{"compound": "B-doped wurtzite GaN with B on 20.8% of cation sites", "system": "relaxed lattice parameters and positions (zero stress), one Ga38B10N48 SQS, no configurational averaging", "method": "r2SCAN+rVV10", "unit-cell volume per cation site [Å³]": 20.13, "c/a ratio": 1.653, "mean wurtzite u value": 0.3805}
{"compound": "Si dangling bond back-bonded to three C atoms near the SiO2/4H-SiC(1-100) interface", "system": "0.3 Å into the 4H-SiC from interface 2, total charge 0, reaction: Si• + H2 → Si-H + H", "method": "RPBE", "remark": "one path at one site in one model; the end was held apart, and is no minimum; the same calculation in HSE06 missed its lab check", "relative energy of the final state (zero: separated neutral dangling bond and H2 gas molecule) [eV]": 1.33}
{"compound": "Si(100)-(2×1), with one F on each dimer atom", "system": "F atom (bonded to Si of the surface; one of 2 alike) of reacted F2 (split into 2 × F (on Si)), coverage 0.85 per nm²", "method": "PBEsol ΔSCF on r2SCAN+rVV10 geometries", "remark": "other products may be lower", "F 1s binding energy (referenced to the vacuum level of the adsorbate-free surface, calibrated to one measured line) [eV]": 691.99}
{"compound": "IGZO", "space_group": "P2/m, No. 10", "system": "point defect Ir_Ga, cation-ordered cell, M = 1 μB at charge +3, M = 0 μB at charge +2", "method": "HISS", "remark": "such barriers missed their lab check, and real ones can be far lower", "classical electron capture barrier at charge +3 from the configuration coordinate diagram [eV]": 1.84, "Marcus barrier for electron capture in charge state +3 [eV]": 2.09, "hole capture barrier E_b (classical, CCD, initial charge state q = +2) [eV]": 0.10, "Marcus activation energy for hole capture by the defect in charge state +2 [eV]": 0.10}
{"compound": "Ge(001)-(2×1):H surface, apart from the reacting sites", "system": "reaction Ge2H6(g) → GeH3* + GeH3* (dissociative adsorption; GeH3 goes to the Sn atom and GeH3 to the Ge atom) at the two atoms of one dimer (bare Ge and bare Sn), lateral cell area of 2.56 nm²", "method": "r2SCAN+rVV10", "remark": "other bonds change too; the product isn't quite the equation's", "ZPE(product) − ZPE(separated reactants) [eV]": -0.05}
{"compound": "gas-phase InBr2 fragmenting into InBr and atomic bromine", "method": "ωB97M-V//ωB97X-D3(BJ)", "remark": "not checked against measurements", "bond dissociation energy at 0 K [eV]": 1.39}
{"compound": "gaseous Ni(acac)2", "system": "name: bis(acetylacetonato)nickel", "method": "B2GP-PLYP-D3(BJ)//ωB97X-D3(BJ)", "remark": "not checked against measurements", "anion vertical electron detachment energy (VEDE) [eV]": 1.84}
{"compound": "Sn on Ga's site with added H near the interface of amorphous SiO2 on amorphous InGaZnO4 (model 2)", "system": "6.3 Å into the amorphous InGaZnO4 from interface 1", "method": "HSE06 hybrid DFT", "remark": "one site in one model; binding against interstitial H probably comes from the glass's unlike sites, not an attraction; not checked against measurements", "H dissociation energy to interstitial H 5.0 Å into a-InGaZnO4, E_F at mid-gap of a-InGaZnO4 [eV]": 0.56}
{"compound": "a-SiO2 with a surface OH coverage of 4.1 per nm²", "system": "Mo(CO)6 adsorbed on a full inhibitor layer of (dimethylamino)trimethylsilane (bound by SiMe3(NMe2) + H* → SiC3H9* + C2H7N; 2.8 per nm²), less one molecule per cell,, surface cell area 1.45 nm², p = 10 Pa", "method": "transition-state theory on ωB97M-V//r2SCAN+rVV10", "remark": "not checked against measurements; one patch of a glass that a learned potential made; the slab has a lower form; with estimated vibrations", "log10 of the equilibrium fractional coverage of the molecular (non-dissociated) precursor state at 250 °C, ignoring its reactions": -7.0}
{"compound": "amorphous phase of In-Ga-Zn-O with 5:1:3 cation stoichiometry", "system": "metal with a share of the trapped electrons at an O vacancy (charge 0)", "method": "HSE06 on r2SCAN geometries", "remark": "such values missed their lab check, which had only other elements; a learned potential made the glass; some sites may ionize in a larger cell; some sites aren't minima in HSE06", "mean abs(C_Q) of ¹¹⁵In bonded to 5 O (6 sites) [MHz]": 186}
{"compound": "F-loss channel giving CHFC⁻ in DEA to gaseous CHF=CF", "system": "parent molecule: 1,2-difluorovinyl radical", "method": "CCSD(T)//ωB97X-D3(BJ)", "remark": "not checked against measurements", "thermochemical reaction threshold ΔE(0 K) [eV]": 2.57}
{"compound": "polar orthorhombic (Pca21) Hf0.5Zr0.5O2 with Ge on 6.25% of the cation sites", "system": "(111) film at -2% biaxial strain, one quasi-random Hf15Zr15Ge2O64 cell, single domain, axis 1 the long one and 3 along the polarization as counted from fluorite", "method": "DFT (PBEsol)", "remark": "not checked against measurements", "piezoelectric charge constant d33,f of a clamped film, perpendicular to the film plane [pm/V]": -10.00}
{"compound": "diffusion of the Sc self-interstitial along the coincidence interface of Al3Sc(111) with O-terminated α-quartz SiO2(0001)", "system": "matched at 3:4 surface cells, rotated by 30°, SiO2 strained by 1.7% and 1.7%", "method": "DFT (PBEsol)", "remark": "the same calculation in r2SCAN missed its lab check; an idealized interface; metastable, as the host can rebuild around the defect; a path might leave an antisite behind; may depend on the cell's width; a lower structure may exist", "migration barrier along [10-1] [eV]": 2.02, "migration barrier along [-12-1] [eV]": 2.02}
{"compound": "single copper adatom at an A-type step, with its square microfacet, on Ni(111)", "method": "r2SCAN+rVV10", "E(step foot) − E(terrace) [eV]": -0.804}
{"compound": "GaAl3P4", "space_group": "P-43m, No. 215", "system": "point defect Bi_P, chemically ordered alloy", "method": "DD-RSH-CAM", "d_min(Bi–Al), q = +1 [Å]": 2.65, "Bi displacement from the ideal lattice site, charge state +1 [Å]": 0.09, "d_min(Bi–Al), q = 0 [Å]": 2.61, "Bi displacement from the ideal lattice site, charge state 0 [Å]": 0.02}
{"compound": "reaction H2* → 2 H* on Al/Ni-terminated NiAl(110) precovered with 7.5 Al(CH3) per nm²", "system": "lateral cell area: 0.94 nm²", "method": "rev-vdW-DF2", "remark": "not checked against measurements", "ΔE_rxn (species adsorbed separately) [eV]": -0.12}